AcNaGeS$_{4}$ (P2$_{1}$) by r²SCAN, an upper bound → barrier height ΔE for switching the polarization from +P to −P 6.1 meV/atom
AcCsGeSe$_{4}$ (P2$_{1}$) by r²SCAN, an upper bound → barrier height ΔE for switching the polarization from +P to −P 2.8 meV/atom